Calculated properties

Crystal, Symmetry, System, Functional, Result, lab value
selenospinel CuRh2Se4, -, -, DFT-r2SCAN, net magnetic moment 0.00 μB/atom, -
CdBr2 (cadmium bromide), Pa-3, -, r2SCAN+rVV10, formation energy -0.96 eV/atom, CdBr2 (R-3m): formation enthalpy = -314.4 kJ/mol (293 K)
GeBi, P-3m1, -, r2SCAN+rVV10, formation energy 0.16 eV/atom, -
Ti2NbV (110) surface, Fm-3m, -, DFT-r2SCAN, surface energy 1.94 J/m2, -
V3CoNi2Si3 (101) surface, Pnma, -, DFT-r2SCAN, surface energy 2.55 J/m2, -
Mg2Co (110) surface, Fm-3m, -, DFT-r2SCAN, work function 3.81 eV, -
Ni2CoS6, Pbca, temperature: 300, Boltzmann equation in r2SCAN, "mean width of the phonons, as a share of their frequency, at 300 K by the Boltzmann equation in r2SCAN 0.81 %; share of the lattice thermal conductivity that is tunnelling between modes at 300 K by the Boltzmann equation in r2SCAN 5.36 %", -
Ti8Mn13Al3, C2/m, -, DFT-r2SCAN, volume 14.4 Å³/atom, -